Calculated properties

We ran r²SCAN on NiPd₂Zn₃ [P4/mmm] and found that its unscreened intraband plasma energy is 6.60 eV, its smallest eigenvalue of the unscreened plasma frequency tensor is 5.95 eV, its lowest volume plasmon energy E_p is 11.80 eV, its LSPR quality factor −ε′/ε″ (λ = 633 nm) is 0.56, its percentage of solar radiation absorbed by an opaque slab is 34 % and its daylight transmittance of a 10 nm film is 35 %.
When Ba2In15Bi2 [R-3m] is calculated with r²SCAN, the unscreened intraband plasma energy is 4.38 eV, the smallest eigenvalue of the unscreened plasma frequency tensor is 4.15 eV, the lowest volume plasmon energy E_p is 10.75 eV, the LSPR quality factor −ε′/ε″ (λ = 633 nm) is 0.95, the percentage of solar radiation absorbed by an opaque slab is 21 % and the daylight transmittance of a 10 nm film is 15 %.
When Nb2Te [P4/nmm] is calculated with r2SCAN+rVV10, the unscreened intraband plasma energy is 2.51 eV, the smallest eigenvalue of the unscreened plasma frequency tensor is 1.80 eV, the lowest volume plasmon energy E_p is 20.38 eV, the percentage of solar radiation absorbed by an opaque slab is 45 %, the daylight transmittance of a 10 nm film is 25 % and the spectral width of the hyperbolic regime is 0.00 eV.
We ran r²SCAN on Zr₇Pd₃ [P6₃mc] and found that its unscreened intraband plasma energy is 1.19 eV, its smallest eigenvalue of the unscreened plasma frequency tensor is 1.13 eV, its lowest volume plasmon energy E_p is 14.65 eV, its LSPR quality factor −ε′/ε″ (λ = 633 nm) is 0.22, its percentage of solar radiation absorbed by an opaque slab is 39 % and its daylight transmittance of a 10 nm film is 22 %.
We ran r²SCAN on Sc₄Rh₂PdAg [R3̄m] and found that its unscreened intraband plasma energy is 4.91 eV, its lowest volume plasmon energy E_p is 11.97 eV, its LSPR quality factor −ε′/ε″ (λ = 633 nm) is 0.47, its percentage of solar radiation absorbed by an opaque slab is 39 %, its daylight transmittance of a 10 nm film is 50 % and its spectral width of the hyperbolic regime is 0.00 eV.
We ran r²SCAN on SmAg₂Si₂ [I4/mmm] and found that its unscreened intraband plasma energy is 4.43 eV, its smallest eigenvalue of the unscreened plasma frequency tensor is 4.18 eV, its lowest volume plasmon energy E_p is 14.68 eV, its percentage of solar radiation absorbed by an opaque slab is 47 %, its daylight transmittance of a 10 nm film is 32 % and its spectral width of the hyperbolic regime is 0.00 eV.
We ran r²SCAN on Co₄In [I4/m] and found that its unscreened intraband plasma energy is 6.54 eV, its smallest eigenvalue of the unscreened plasma frequency tensor is 6.45 eV, its lowest volume plasmon energy E_p is 13.52 eV, its LSPR quality factor −ε′/ε″ (λ = 633 nm) is 0.39, its percentage of solar radiation absorbed by an opaque slab is 33 % and its daylight transmittance of a 10 nm film is 27 %.
When YPt₄ZnAl₂ [R3̄m] is calculated with r²SCAN, the unscreened intraband plasma energy is 5.30 eV, the smallest eigenvalue of the unscreened plasma frequency tensor is 3.56 eV, the lowest volume plasmon energy E_p is 17.06 eV, the LSPR quality factor −ε′/ε″ (λ = 633 nm) is 0.54, the percentage of solar radiation absorbed by an opaque slab is 34 % and the daylight transmittance of a 10 nm film is 23 %.
We ran r²SCAN on Ca₂Pd₄AuSn₃ [P4̄m2] and found that its unscreened intraband plasma energy is 4.79 eV, its smallest eigenvalue of the unscreened plasma frequency tensor is 3.42 eV, its lowest volume plasmon energy E_p is 11.13 eV, its LSPR quality factor −ε′/ε″ (λ = 633 nm) is 1.2, its percentage of solar radiation absorbed by an opaque slab is 31 % and its daylight transmittance of a 10 nm film is 45 %.
When SrMgRhGe₂ [I4̄m2] is calculated with r²SCAN, the unscreened intraband plasma energy is 4.11 eV, the lowest volume plasmon energy E_p is 14.39 eV, the percentage of solar radiation absorbed by an opaque slab is 47 %, the daylight transmittance of a 10 nm film is 34 %, the spectral width of the hyperbolic regime is 0.00 eV and the average imaginary part of the interband relative permittivity (800–2500 nm) is 23.
When La2MgSn [P4/mmm] is calculated with r²SCAN, the unscreened intraband plasma energy is 3.06 eV, the smallest eigenvalue of the unscreened plasma frequency tensor is 2.84 eV, the lowest volume plasmon energy E_p is 11.71 eV, the LSPR quality factor −ε′/ε″ (λ = 633 nm) is 0.09, the percentage of solar radiation absorbed by an opaque slab is 43 % and the daylight transmittance of a 10 nm film is 26 %.
We ran r²SCAN on C15 SmRu₂ and found that its unscreened intraband plasma energy is 3.94 eV, its lowest volume plasmon energy E_p is 10.38 eV, its LSPR quality factor −ε′/ε″ (λ = 633 nm) is 0.56, its percentage of solar radiation absorbed by an opaque slab is 31 %, its daylight transmittance of a 10 nm film is 14 % and its average imaginary part of the interband relative permittivity (800–2500 nm) is 65.
When Y₆Zn₂Ga [Immm] is calculated with r²SCAN, the unscreened intraband plasma energy is 1.69 eV, the smallest eigenvalue of the unscreened plasma frequency tensor is 1.39 eV, the lowest volume plasmon energy E_p is 12.70 eV, the LSPR quality factor −ε′/ε″ (λ = 633 nm) is 0.36, the percentage of solar radiation absorbed by an opaque slab is 42 % and the daylight transmittance of a 10 nm film is 32 %.
We ran r²SCAN on TaPd₅Al₂ [I4/mmm] and found that its unscreened intraband plasma energy is 3.52 eV, its smallest eigenvalue of the unscreened plasma frequency tensor is 2.33 eV, its percentage of solar radiation absorbed by an opaque slab is 44 %, its daylight transmittance of a 10 nm film is 12 %, its spectral width of the hyperbolic regime is 0.03 eV and its average imaginary part of the interband relative permittivity (800–2500 nm) is 24.
When La₄YMg [P4/mmm] is calculated with r²SCAN, the unscreened intraband plasma energy is 3.20 eV, the smallest eigenvalue of the unscreened plasma frequency tensor is 2.48 eV, the lowest volume plasmon energy E_p is 10.32 eV, the LSPR quality factor −ε′/ε″ (λ = 633 nm) is 0.43, the percentage of solar radiation absorbed by an opaque slab is 34 % and the daylight transmittance of a 10 nm film is 23 %.
We ran r²SCAN on MoNiPt₂ [I4/mmm] and found that its unscreened intraband plasma energy is 4.76 eV, its smallest eigenvalue of the unscreened plasma frequency tensor is 3.76 eV, its percentage of solar radiation absorbed by an opaque slab is 36 %, its daylight transmittance of a 10 nm film is 9 %, its spectral width of the hyperbolic regime is 0.00 eV and its average imaginary part of the interband relative permittivity (800–2500 nm) is 43.